DFT results

r²SCAN run on TaNb4C4 (I4/m) finished: interband ε_2 at 3 eV = 16, interband ε_2 at 5 eV = 11